RbSnS4 (P21/c): theory against experiment

Density. Calculations give 3.29 g/cm³ with r²SCAN+rVV10. In the lab it is 3.29 g/cm³ (α, monoclinic, calculated from X-ray cell).